Calculated properties

Mn5Si3-type Zr5Si3 (P63/mcm, no. 193) / r2SCAN, for its lowest face / γ_s 1.88 J m⁻² / work function 3.80 eV